Simulation summary

formula; symmetry; theory; D(E) averaged from about 0.4 eV below to about 0.4 eV above E_F [states/eV per atom]
Nb2VN3; P-6m2; optB88-vdW; 0.207